Calculated properties

| Compound | Symmetry | Case | Theory | Result |
|---|---|---|---|---|
| A15 V3Pt | Pm-3n | - | LAK | electronic density of states near the Fermi level (within about 0.2 eV) 1.212 states/eV per atom |
| epsilon-NbN | P63/mmc | - | PBEsol | electronic density of states near the Fermi level (within about 0.2 eV) 0.613 states/eV per atom |
| beta-Pt2Si | - | 5 GPa | LDA | electronic density of states near the Fermi level (within about 0.2 eV) 0.212 states/eV per atom |
| ReRu9 | #187 | ε_biax = +0.5% in the (0001) plane | LDA | electronic density of states near the Fermi level (within about 0.2 eV) 0.784 states/eV per atom; strain energy per atom 1.208 meV per atom; mean in-plane stress σ_∥ (positive = tensile) 3.799 GPa |
| TiVSi2 | #47 | - | r²SCAN | electronic density of states near the Fermi level (within about 0.2 eV) 0.643 states/eV per atom; mean carrier speed at the Fermi energy 3.976 10⁵ m/s; G_H 64.96 GPa; E_VRH 171.1 GPa; VRH Poisson's ratio 0.317; longitudinal wave velocity of the polycrystalline aggregate 7.146 km s⁻¹ |
| Au2PdSn | #225 | with the lattice vectors of Au2NiSn | PBEsol | electronic density of states near the Fermi level (within about 0.2 eV) 0.392 states/eV per atom; mean carrier speed at the Fermi energy 8.871 10⁵ m/s |
| HfWCN | #156 | - | rSCAN | electronic density of states near the Fermi level (within about 0.2 eV) 0.367 states/eV per atom; mean carrier speed at the Fermi energy 3.630 10⁵ m/s |
| TaNbCo4 | #216 | +2% [001] uniaxial strain | LDA | electronic density of states near the Fermi level (within about 0.2 eV) 1.558 states/eV per atom; largest single-site spin moment (m_max) 0.000 μ_B |
| IrNiGe2 | #31 | - | PBE | electronic density of states near the Fermi level (within about 0.2 eV) 0.185 states/eV per atom |
| MoSi2-type AlAu2 | I4/mmm | - | LAK | electronic density of states near the Fermi level (within about 0.2 eV) 0.218 states/eV per atom; mean carrier speed at the Fermi energy 12.44 10⁵ m/s |
| BaRu2As2 | #139 | 20 GPa | optB88-vdW | electronic density of states near the Fermi level (within about 0.2 eV) 0.364 states/eV per atom |
| LiPtInGa | F-43m | on the lattice of LiPtAgGa | PBE | electronic density of states near the Fermi level (within about 0.2 eV) 0.231 states/eV per atom; mean carrier speed at the Fermi energy 10.79 10⁵ m/s |